Simulation summary

| formula | symmetry | theory | calculated density [g/cm³] | E_hull (compound itself excluded from the hull) [meV per atom] | atomization energy per atom [eV per atom] | DOS at the Fermi level [per eV per atom] |
|---|---|---|---|---|---|---|
| orthorhombic CdNaSb | No. 62 | DFT (PBE) | 5.13 | -81 | 1.85 | 0.007 |